the gas-phase ion-pair formation e⁻ + GaMe2(NiPr2) → GaMe(NiPr2)⁺ + CH3⁻ + e⁻ by r2SCAN-D4//ωB97X-D3(BJ) (remark: not checked against measurements) -> thermodynamic threshold (T = 0 K) 8.61 eV